Computed values

| Compound | Case | Theory | H–I distance (bond formed in the reaction) [Å] | H-I Mayer bond order (bond formed by the reaction) |
|---|---|---|---|---|
| intermediate local minimum on the potential energy surface of the gas-phase protolysis Ta(OH)2I3 + H2O → Ta(OH)3I2 + HI | total spin 0, its only reacting bonds being the reactant-side H-O and the product-side Ta-O | ωB97X-D3(BJ) | 2.12 | 0.40 |